Computed values

We ran Boltzmann equation in the hybrid HSE06 on LaAl3(BO3)4 (R32) (temperature: 300, grain: 20) and found that its average lattice thermal conductivity at 300 K from the Boltzmann transport equation (HSE06) is 8.64 W/m·K, its min. principal κ_L (300 K, BTE, HSE06) is 7.76 W/m·K, its ratio of κ_L along the most conductive direction to that along the least conductive at 300 K (Boltzmann transport, HSE06) is 1.17, its mean frequency-normalised phonon linewidth at 300 K from HSE06 Boltzmann transport is 1.10 %, its wave-like tunneling fraction of κ_L at 300 K from the Boltzmann transport equation with HSE06 is 7.00 % and its orientation-averaged phonon thermal conductivity at 300 K for a crystallite size of 20 nm, calculated with the HSE06 hybrid functional is 4.5 W/m·K.

We ran r2SCAN+U on NiPtRh2O6 (R3) and found that its computed energy band gap is 1.04 eV.

We ran r2SCAN+rVV10 on the (110) surface of In3BrCl3 (Pm-3m) (remark: perhaps lowered by a distortion) and found that its surface energy is 0.06 J m⁻².

When BaIr2B2 (I4/mmm) is calculated with DFT (r2SCAN), the average interband ε_2 from 800 to 2500 nm is 10.5, the volume-normalized absorption cross-section of a small spherical particle in water, averaged over λ = 700–1350 nm is 8.3 μm² per μm³ and the volume-normalized absorption cross-section of a small spherical particle in water, averaged over λ = 400–700 nm is 14.1 μm² per μm³.

We ran r2SCAN+U on Ca2VO3 (P-3m1) and found that its bulk modulus K is 137 GPa.

When delafossite copper aluminum dioxide (R-3m) is calculated with DFT (r2SCAN), the fully quasi-harmonic mean linear thermal expansivity at T = 300 K computed with r2SCAN is 6.6 ×10⁻⁶ K⁻¹, the absolute ratio of negative- to positive-Grüneisen mode contributions to thermal expansion at 300 K, calculated with r²SCAN is 0.00 % and the r2SCAN lattice thermal conductivity to linear CTE ratio κ_L/α at 300 K is 9.55 MW/m. Experiment gives it a linear thermal expansion coefficient of 11.2 10⁻⁶/K (delafossite, along a, 298 to 1273 K).

We ran DFT (r2SCAN) on Li3UO3N (Immm) and found that its computed energy band gap is 1.52 eV.

When BaCu2GeTe4 (P3121) (temperature: 600, bands: hse06, carriers: electrons, doping: 19) is calculated with AMSET without the carriers' screening of phonons (r2SCAN's bands fitted to HSE06's, with spin-orbit coupling), the AMSET-calculated electron mobility μ_e at 600 K is 33 cm² V⁻¹ s⁻¹, the second-best-axis μ_n at 600 K computed with AMSET is 38 cm² V⁻¹ s⁻¹, the relative contribution of polar optical phonons to electron scattering in the pure crystal at 600 K is 97 %, the inverse electron lifetime due to polar phonons in the impurity-free crystal at 600 K is 67.2 per ps, the μ_e (n = 10¹⁹ cm⁻³, 600 K, AMSET) is 28 cm² V⁻¹ s⁻¹ and the electrical conductivity at an electron concentration of 10¹⁹ cm⁻³ and 600 K (AMSET) is 44 S/cm.

When ilmenite nickel titanium trioxide (R-3) is calculated with r2SCAN+U, the formation enthalpy is -2.48 eV atom⁻¹. Experimentally, NiTiO3 (R-3) has a formation enthalpy of -287.35 kcal/mol, or -2.4921 eV/atom (298 K).

We ran r2SCAN+rVV10 on PrNdTe2 (R3m) and found that its mean atomic volume is 32.3 Å³/atom.

When SrAl2As2 (P63/mmc) is calculated with DFT (r2SCAN), the volumetric mass density is 3.91 g/cm3, the decomposition energy ΔE_d (compound minus competing phases) is 48 meV/atom and the cohesion energy is 3.76 eV atom⁻¹.

We ran r2SCAN+D4 on W2MoB3 (Cmcm) and found that its shear modulus is 214 GPa and its Young's modulus of elasticity is 536 GPa.

When Ti9Ge7 (I-42m) is calculated with DFT (r2SCAN), the shear modulus is 58 GPa and the Young's modulus of elasticity is 154 GPa.

When tetragonal dimolybdenum nitride is calculated with G₀W₀@r2SCAN, the hot-electron lifetime at 2 eV (G0W0) is 4.8 fs, the hot-electron inelastic mean free path at 2 eV calculated with G0W0 is 1.5 nm, the hot-electron inelastic mean free path at 5 eV calculated with G0W0 is 0.6 nm, the G0W0 hole lifetime at 2 eV is 8.1 fs and the inelastic scattering length of holes at 2 eV in the G0W0 approximation is 2.5 nm.

When BaTeF (P4/nmm) is calculated with DFT (r2SCAN), the total magnetic moment per atom is 0.00 Bohr magnetons per atom.

We ran hybrid DFT (HSE06) on Os4Te3Se5 (Pm) and found that its computed energy band gap is 1.12 eV.